Tb$_{3}$FeB$_{7}$ (Cmcm) by DFT-r2SCAN -> elastic tensor component C$_{44}$ 153 GPa, elastic tensor component C$_{55}$ 160 GPa, elastic tensor component C$_{66}$ 156 GPa
KCu$_{2}$F$_{8}$ (I422) by DFT-r2SCAN -> on-site magnetic moment m_Cu 0.17 μ_B, on-site magnetic moment m_F 0.08 μ_B
SrPd(PO$_{4}$)$_{2}$ (P$\bar{3}$) by r2SCAN shifted to the HSE06 gap -> threshold energy for direct absorption of 1 per micrometer 3.43 eV, computed onset energy in excess of the band gap E$_{g}$ 0.12 eV, threshold energy for direct absorption of 10 per micrometer 3.47 eV, direct absorption coefficient at 589 nm 0.00 per μm, theoretical maximum power conversion efficiency of a 0.5 μm thick solar cell from direct absorption 1.5 %
BaMg$_{2}$In$_{4}$Al (R$\bar{3}$m) by DFT-r2SCAN -> reflection dip wavelength λ$_{dip}$ 430 nm, R at the reflectance dip 70 %